Computed values

Calculations on the dissociation of adsorbed HCOOH into adsorbed HCOO and H on Ru(10-15) with 1.8 preadsorbed Cp ligands per nm² (periodic surface cell of 1.69 square nanometres) with optB88-vdW//rev-vdW-DF2 (remark: the same calculation in rev-vdW-DF2 missed its lab check on clean surfaces' barriers; the clean surface's cell may differ in width) yield an energy of the transition state less that on the clean surface, both relative to the gas of -0.04 eV. Calculations on the reaction MoH2Cp2* + H* → MoH2(Cp)* + CpH* on Mo(321) precovered with 10.8 H per nm² (periodic surface cell of 1.67 square nanometres) with RPBE//rev-vdW-DF2 (remark: a lower path, on which other bonds change too, may exist; only an estimate, as no saddle converged; the clean surface's cell may differ in width; the clean surface's value is doubtful) yield an energy of the transition state less that on the clean surface, both relative to the gas of 2.08 eV. Calculations on the surface reaction CH3CH(CH3)OH* → CH3CH(CH3)O* + H* over Rh(111) at a Me-amd coverage of 2.5 per nm² (1.57 nm² cell, Me-amd: N,N'-dimethylacetamidinate) with optB88-vdW//rev-vdW-DF2 (remark: the same calculation in rev-vdW-DF2 missed its lab check on clean surfaces' barriers; it binds differently on the clean surface; the clean surface's cell may differ in width) yield an energy of the transition state less that on the clean surface, both relative to the gas of -0.20 eV.